Computed values

AuSbS2 (C2/c) by PBEsol+D3(BJ) (remark: doubtful: it includes the strain energy of another functional's geometry) → formation energy from the elements -0.07 eV/atom
Ni5PtFeMn (Immm) by DFT-PBEsol → formation energy from the elements -0.12 eV/atom
In5P2Sb3 (R3m) by PET-MAD-S 1.6+D3(BJ) (machine-learned potential) → formation energy from the elements -0.21 eV/atom
ZrSSe (P2/m) by PET-OMat-S (machine-learned potential) (remark: doubtful: it includes the strain energy of another functional's geometry) → formation energy from the elements -1.45 eV/atom
W2MoS3Se3, 2D form by DFT-PBEsol → formation energy from the elements -0.78 eV/atom
Ti2AlN (P63/mmc) by DFT-r2SCAN (remark: doubtful: it includes the strain energy of another functional's geometry) → formation energy from the elements -1.31 eV/atom
MgNa2GeO4 (Pmm2) by revPBE → formation energy from the elements -1.64 eV/atom
InGa4As5 (R3m) by PET-OMAD-S (machine-learned potential) → formation energy from the elements -0.27 eV/atom
Ti4CN3 (R-3m) by SevenNet-0 (machine-learned potential) → formation energy from the elements -1.59 eV/atom
NbScBa2O6 (Amm2) by DFT-PBE (remark: doubtful: it includes the strain energy of another functional's geometry) → formation energy from the elements -3.05 eV/atom
Bi6Se2Te7 (C2/m) by rev-vdW-DF2 → formation energy from the elements -0.25 eV/atom
Re2W2Se7Te (Pm) by r2SCAN+D3(BJ) → formation energy from the elements -0.32 eV/atom